Calculations on Mn2Pt5Co [P3m1] with PBEsol yield a mean atomic volume of 14.1 Å³/atom.
With HSE06, we obtain for monoclinic BiSr2SbO2Te3 [Cm] a mean atomic volume of 28.0 Å³/atom.
Calculations on orthorhombic C6H15Cl3CuN2O [Pna21] (at 1 GPa) with B1WC yield a magnetic moment of 0.04 μ_B/atom.
With LDA, we obtain for ZrNiSi [P-62m] a calculated band gap of 0.00 eV.
With HSE06, we obtain for monoclinic Cd4GeSiO8 [P2/m] (+1.6% biaxial strain in the (010) plane) an average electron effective mass of 0.22 m_0.
With PBEsol, we obtain for hexagonal CrMnP2 [P63/mmc] a shear sound speed (polycrystalline) of 4.458 km s⁻¹ and a ΘD (elastic) of 644.3 K.
With HISS+SOC, we obtain for tetragonal Al4Ta2Sc [I4/mmm] (on the lattice of ScTa2Ga4) a mean density of states in a window of roughly ±0.2 eV centred on EF of 0.243 states/eV per atom.
Calculations on BaAgBiS3 [P21/m] with MACE-MPA-0 (machine-learned potential) yield a softest optical mode frequency at q = 0 (negative if unstable) of 37.11 cm^-1.
With Tersoff (force field), we obtain for rhombohedral SiGe [R3m] a mean atomic volume of 21.3 Å³/atom.
With PBEsol, we obtain for tetragonal PtLuC2 [P4/nmm] an enthalpy of formation of -0.10 eV per atom.
Calculations on monoclinic Zn2Ge2PAs3 [C2] with r²SCAN yield a mean bond length between the Zn site and its 4 nearest neighbours of 2.428 Å.
With PBEsol, we obtain for orthorhombic Ru4Zr2TaGe2Si2 [Immm] a bulk modulus B of 208 GPa.